- monoclinic ScWO₄ in C2/m: hybrid DFT (HSE06) calculated band gap 1.94 eV
- orthorhombic Li₂Cu₇NbV₂Te₁₂ in Cmm2: hybrid DFT (HSE06) calculated band gap 0.94 eV